Task: estimate the HSE06 on r²SCAN geometries result for an In atom (bonded to 6 O at 2.08 to 2.32 Å) (the highest in coupling of 3 such) in amorphous multicomponent oxide with In, Ga and Zn cations in a mole ratio of 3:1:1 (defect-free, quenched sample 5) (remark: such values missed their lab check, which had only other elements; a learned potential made the glass).
Answer: quadrupole coupling C_Q of ¹¹⁵In 158 MHz

Task: estimate the r2SCAN result for fluorine substituting for oxygen in amorphous indium zinc oxide with In:Zn = 5:1 (at an O site originally bonded to Zn at 1.87 Å, Zn at 1.91 Å, In at 2.03 Å) (remark: a learned potential made the glass; not checked against measurements; one site in one model).
Answer: Fermi level, counted upwards from the conduction band minimum, at which the ion takes two electrons and parts into a neutral O vacancy and a distant ion (charge +1) 1.04 eV